Computed values

rev-vdW-DF2 gives an adsorbed niobium cluster of 3 atoms on clean GaN(10-10) (lowest-energy isomer identified, without surface reaction) (remark: the same calculation in r2SCAN+rVV10 missed its lab check; the flat form isn't level) an energy per atom relative to the bulk metal of 1.64 eV. ωB97M-V//r2SCAN+rVV10 predicts that the reaction SrI* + F* → Sr vacancy + SrFI(g) at a top Sr atom (originally bonded to 7 F) on SrF2(111) (1.29 nm² cell) (remark: not checked against measurements) has a desorption energy of the etch product of 6.65 eV. G0W0@ωB97X-D3(BJ)//ωB97X-D3(BJ) gives gaseous GeH3(OMe) (name: methoxygermane) a binding energy of occupied level 1 (counted from the highest, with levels of like energy grouped) of 10.5 eV, a binding energy of occupied level 2 (counted from the highest, with levels of like energy grouped) of 11.4 eV, a binding energy of occupied level 3 (counted from the highest, with levels of like energy grouped) of 12.7 eV, a binding energy of occupied level 4 (counted from the highest, with levels of like energy grouped) of 15.0 eV, a binding energy of occupied level 5 (counted from the highest, with levels of like energy grouped) of 15.6 eV and a binding energy of occupied level 6 (counted from the highest, with levels of like energy grouped) of 18.9 eV. rev-vdW-DF2 on r2SCAN+rVV10 geometries predicts that isolated Sr atom on substrate-free 1H-MoSe2 single layer with two side-by-side through-thickness Se divacancies (remark: the same calculation in r2SCAN+rVV10 missed its lab check) has a binding energy (at its deepest site, against the free atom, positive if bound) of 3.48 eV, an energy relative to the free atom (at the transition state for passing through) of -2.60 eV, an energy relative to an adatom on the pristine sheet (at its deepest site) of -2.48 eV and an energy relative to an adatom on the pristine sheet (at the transition state for passing through) of -1.60 eV. ωB97M-V//r2SCAN+rVV10 predicts that the reaction Ti* + Htfac(g) → Ti(tfac)* + H* (on O) (tfac = trifluoroacetylacetonate) at a top Ti atom (originally bonded to 5 O) on bare anatase TiO2(101) (A = 1.55 nm² per surface cell) (remark: not checked against measurements) has a reaction energy of the ligand's uptake of -1.55 eV. r2SCAN+rVV10//rev-vdW-DF2 predicts that adsorbed SiH4 on Ru(0001) with preadsorbed F at 11.8 atoms/nm² (lateral cell area: 1.02 nm²) (remark: the same calculation in rev-vdW-DF2 missed its lab check on clean surfaces) has an adsorption energy (negative if bound) of -1.23 eV. HSE06 + transition-state theory with a kT/h prefactor gives a near-interface O dangling bond backed by a single Si, SiO2 on Si0.75Ge0.25(110) strained to Si (5.7 Å into the amorphous SiO2 from interface 1, total charge 0, reaction: O-H → bare O + H on a nearby anion) (remark: one path at one site in one model; not checked against measurements) a log10 of the zero-point-corrected forward rate per second (at 125 °C) of -18.2 and a log10 of the zero-point-corrected forward rate per second (at 400 °C) of -5.3. ωB97M-V/C-PCM//B3LYP-D4 predicts that the aqueous Al(OH)2(H2O)-AsH2 + OH⁻ reaction (Al–As cleavage, AlAs cluster model) (extra explicit H2O: 3, etchant: 1 mol/L, reaction type: hydrolysis) (remark: this method missed its lab check; the metal has fewer neighbors than in many solids, so may react far more easily than its film; the metal may hold too few waters; ωB97M-V's barriers on metals are below measured ones) has a Gibbs energy barrier at 25 °C (largest rise from the reactants or any minimum reached first) of 20.9 kJ/mol and a log10 of the Eyring rate per bond in s⁻¹ (25 °C, 1 mol/L of etchant) of 9.1. r2SCAN meta-GGA predicts that a Zn atom (neighbours O at 1.93, 2.04, 2.13 and 2.45 Å; H at 1.68 Å; nearest metal Ga at 2.86 Å; 1.68 Å from the defect) at interstitial H (charge -1; as H on metal; nearest metals Zn at 1.7 Å, Ga at 1.8 Å, Zn at 3.1 Å, Zn at 3.2 Å and Ga at 3.2 Å) in amorphous Ga-Zn-O with Ga:Zn = 1:1 (remark: not checked against measurements; a learned potential made the glass; usually not the lowest form at this charge; without the cell's charged background, about 0.2 eV higher per unit of positive charge; with the core hole its sign may differ) has an initial-state Zn 1s binding-energy shift (relative to its element's mean in the defect-free film) of -0.15 eV and an initial-state Zn 1s binding-energy shift (relative to the same atom without the defect) of -0.53 eV. ωB97M-V/C-PCM//B3LYP-D4 predicts that aqueous-phase HCl attack cleaving the W–N linkage of the WO2(OH)-NHWO2OH cluster representing an oxidized tungsten nitride surface (3 extra explicit H2O, [preassociated etchant] = 1 M, via initial coordination of the entering group to the metal) (remark: this method missed its lab check; the metal has fewer neighbors than in many solids, so may react far more easily than its film; the metal may hold too few waters; ωB97M-V's barriers on metals are below measured ones; forms with a further bridge, which can be much lower, were left out) has a Gibbs energy barrier at 25 °C (largest rise from the reactants or any minimum reached first) of 40.9 kJ/mol and a log10 of the Eyring rate per bond in s⁻¹ (25 °C, 1 mol/L of preassociated etchant) of 5.6. RPBE on rescaled r2SCAN geometries predicts that the Ti-C pair (Ti on Co's site and interstitial C) in cubic cobalt in No. 225 (supercell of 108 sites, pair distance 2.05 Å, 4 shared host neighbours, C with 5 neighbouring Co) (remark: not checked against measurements) has a binding energy (positive if they attract) of -0.058 eV. TASK on r2SCAN+rVV10 geometries gives 2H-MoS2:Sn (P63/mmc, [Sn] = 7.7×10²⁰ cm⁻³, 4.17% of Mo sites) (bulk layered material, dopants in the neutral charge state, periodically repeated, pristine-host r2SCAN+rVV10 cell, C2v (mm2) point symmetry at the dopant site, without SOC) (remark: not checked against measurements; another form is close in energy, and other methods may prefer it; its carriers are neither clearly free nor bound; the valence band edge is ill-defined) a shift on doping of the lowest level into which the valence band edge splits (minority spin) of -0.438 eV, a spectral weight of the lowest level into which the valence band edge splits (minority spin) of 15 %, a shift on doping of the second-lowest level into which the valence band edge splits (minority spin) of -0.125 eV, a spectral weight of the second-lowest level into which the valence band edge splits (minority spin) of 30 %, a shift on doping of the third-lowest level into which the valence band edge splits (minority spin) of 0.071 eV and a spectral weight of the third-lowest level into which the valence band edge splits (minority spin) of 44 %. r2SCAN meta-GGA gives Si substituting for Ge complexed with a vacant O site (Si_{Ge}–Va_{O}) in argutite (germania) (lowest formation energy configuration for each q) (remark: not checked against measurements) a relaxation volume (charge +2, Fermi level at the valence band top) of -0.6 Å³, a relaxation volume (charge +2, Fermi level at the conduction band bottom) of 15.8 Å³, a slope of the formation energy with tensile biaxial strain in the (001) plane (charge +2, Fermi level at the valence band top) of -8 meV/% and a slope of the formation energy with tensile strain under uniaxial stress along [100] (charge +2, Fermi level at the valence band top) of -2 meV/%. HSE06-D3(BJ)//r2SCAN+rVV10 gives the reaction O-H* + MgCp2 → O-Mg(C5H5)* + CpH (first ligand exchange) on bixbyite-structure In2O3(111) surface hydroxylated with 3.4 bridge-bonded OH per nm² (lateral cell area of 1.78 nm²) (remark: r2SCAN+rVV10 missed its lab check on barriers; a higher saddle may lie on the way; a lower path may exist) an activation barrier (from the adsorbed state) of 1.50 eV, a transition-state energy (relative to the separated reactants) of -0.35 eV, a reverse barrier (from the adsorbed products) of 1.50 eV and an overall barrier (largest rise from any state to a later one, desorption included) of 1.50 eV. DD-r2SCAN gives C on O's site next to Sn on Hf's site in monoclinic HfO2 in P21/c (on the O site with 4 Hf neighbours at a mean 2.20 Å, net spin 2 μB at charge 0 and 1 μB at charge -1, in a metastable form at charge 0) (remark: one charge is never the lowest (negative U); such values missed their lab check) a relaxation energy (charge 0, from the geometry of charge -1) of 1.02 eV, a Huang Rhys factor (charge 0, from the geometry of charge -1) of 28, an effective phonon energy (charge 0, along the 0/-1 configuration coordinate) of 30 meV, a relaxation energy (charge -1, from the geometry of charge 0) of 1.05 eV, a Huang Rhys factor (charge -1, from the geometry of charge 0) of 28 and an effective phonon energy (charge -1, along the 0/-1 configuration coordinate) of 31 meV. HSE06 ΔSCF on r2SCAN+rVV10 geometries gives a C atom (in C2H6N; bonded to 3 H and N; C-N 1.46 Å) of reacted W(NtBu)2(NMe2)2 (split into C10H24N3W (on Al and N) and C2H6N (on Al)) on bare AlN(10-10) (coverage 0.59 per nm²) (remark: its lab check passed, but had no case like this; other products may be lower) a core-level C 1s binding energy (from the vacuum level of the adsorbate-free surface, calibrated to one measured line) of 289.78 eV.